First-principles data

HSE06@PBE gives the (1 0 0) surface of CsCNO (Pnma) (7.8 Å thick layer) an ionization potential of 6.67 eV.

PW91 predicts that the (1 0 0) surface of ferroelectric orthorhombic ZrO2 (5.3 Å thick layer) has an ionization potential of 7.38 eV.

PBE gives the (11-20) surface of ZnSiAsSb (R3m) (8.2 Å film) an ionization potential of 4.77 eV.

PBE predicts that the (11-20) surface of AlGaN2 (P3m1) (7.9 Å film) has an ionization potential of 5.67 eV.

vdW-DF-cx predicts that a freestanding sheet of ordered MoS0.5Se1.5 (P2/m) (2 layers thick) has an ionization potential of 5.51 eV.

HSE06@PBE gives the (1 1 0) surface of sphalerite-type CdSe (6.5 Å thick layer) an ionization potential of 6.16 eV. In experiments on CdSe (wurtzite, P63mc), the ionisation energy is 6.62 eV ((110) face, photothreshold).

PBE predicts that the (0 1 0) surface of ordered Sn0.5Ge0.5O2 (Cmmm) (6.6 Å thick layer) has an ionization potential of 7.67 eV.

HSE06@PBE gives a freestanding sheet of ordered Sn0.5Ge0.5Se (Pmc21) (3 layers thick) (remark: doubtful) an ionization potential of 5.17 eV.

r2SCAN predicts that the (0001) surface of Rh2O3 (R-3c) (4.6 Å thick layer) has an ionization potential of 4.97 eV.

SCAN predicts that the (0001) surface of corundum-type Ga2O3 (4.5 Å thick layer) has an ionization potential of 6.35 eV.

HSEsol gives a freestanding sheet of ordered SnPtSe3.5S0.5 (remark: doubtful) an ionization potential of 6.13 eV.

PBEsol gives the (1 0 0) surface of PbSbS2Br (C2/m) (20.5 Å thick layer) an ionization potential of 4.97 eV.

PBE+D3(BJ) gives a freestanding sheet of In5GaSe4S2 (Cm) (2 layers thick) (remark: doubtful) an ionization potential of 5.79 eV.

HSE06@PBE gives the (1 0 0) surface of NaInSeTe (C2/m) (12.0 Å thick layer) an ionization potential of 6.21 eV.

r2SCAN predicts that the (100) surface of YTaO4 (P21) (15.3 Å film) has an ionization potential of 7.03 eV.

PBEsol predicts that the (0 0 1) surface of R-MnO2 (9.3 Å thick layer) (remark: not the ground state) has an ionization potential of 6.43 eV.

PBE predicts that a freestanding sheet of ordered SnSe1.25S0.75 (Cm) (1 monolayer) (remark: doubtful) has an ionization potential of 6.14 eV.

r2SCAN gives the (010) surface of ZnCd2Hg3S3Te3 (Cm) (6.5 Å film) an ionization potential of 5.56 eV.

r2SCAN gives the (0 0 1) surface of Al4GeO8 (C2/m) (7.6 Å thick layer) an ionization potential of 6.92 eV.

rev-vdW-DF2 gives a freestanding sheet of α-SnO (4 layers thick) an ionization potential of 4.45 eV. In experiments on SnO (P4/nmm), the ionisation energy is 4.65 eV (film, p-type, measured in air, photoelectron spectroscopy in air).

PBEsol predicts that the (11-20) surface of ordered In0.2Ga0.4Al0.4As (R3m) (8.1 Å thick layer) has an ionization potential of 5.14 eV.

PW91 gives the (10-10) surface of hexagonal CdTe (4.0 Å thick layer) an ionization potential of 5.39 eV. Measurements on CdTe (phase not stated) find an ionisation energy of 5.78 eV (photothreshold).

PBE gives the (10-11) surface of R8 Si (R-3) (10.5 Å film with H-terminated surfaces) an ionization potential of 4.38 eV.

r2SCAN gives a neutral P monovacancy (VP) in a sheet of Cu2WP2Cl2 (periodic cell with 28 atoms) (remark: doubtful) an ionization potential of 4.39 eV.